Task: estimate the r2SCAN+rVV10 result for P21/c monoclinic ZrO₂ with 12.5% Al and 6.25% Si cation-site substitution and 3.12% compensating O-site vacancies (zero stress, one Zr₂₆Al₄Si₂O₆₂ special quasirandom structure (SQS)).
Answer: mean Z* of Al 3.28 e, mean Z* of Zr 5.16 e, mean Z* of Si 4.09 e and mean Z* of O -2.51 e

Q: What does r2SCAN+rVV10 give for Zn-Zr co-doped wurtzite AlN with 8.33% Zn and 8.33% Zr on the cation sites ((0001) film, in-plane biaxial strain +3%, a single quasi-random Al₄₀Zn₄Zr₄N₄₈ configuration)?
A: The (Z*11 + Z*22)/2 of Al, mean, with axis 3 along c is 2.59 e, the average Born effective charge of Al along the c axis is 2.80 e, the (Z*11 + Z*22)/2 of Zn, mean, with axis 3 along c is 1.89 e, the average Born effective charge of Zn along the c axis is 2.04 e, the (Z*11 + Z*22)/2 of Zr, mean, with axis 3 along c is 3.76 e and the average Born effective charge of Zr along the c axis is 4.53 e.

Q: What does r2SCAN+rVV10 give for monoclinic (P21/c) HfO2 with Al on 6.25% of the cation sites and compensating vacancies on 1.56% of the O sites (clamped to the polar phase's (111) plane at +3% biaxial strain, in its own lowest orientation, one quasi-random Hf30Al2O63 cell)?
A: The mean Z* of Al is 3.35 e, the mean Z* of Hf is 5.11 e and the mean Z* of O is -2.54 e.

Task: estimate the r2SCAN+rVV10 result for Zn-Hf co-doped wurtzite AlN with 16.7% Zn and 16.7% Hf on the cation sites ((0001) film, in-plane biaxial strain -1%, a single quasi-random Al₃₂Zn₈Hf₈N₄₈ configuration).
Answer: (Z*11 + Z*22)/2 of Al, mean, with axis 3 along c 2.63 e, average Born effective charge of Al along the c axis 2.75 e, (Z*11 + Z*22)/2 of Zn, mean, with axis 3 along c 1.81 e, average Born effective charge of Zn along the c axis 1.95 e, (Z*11 + Z*22)/2 of Hf, mean, with axis 3 along c 3.64 e and average Born effective charge of Hf along the c axis 4.02 e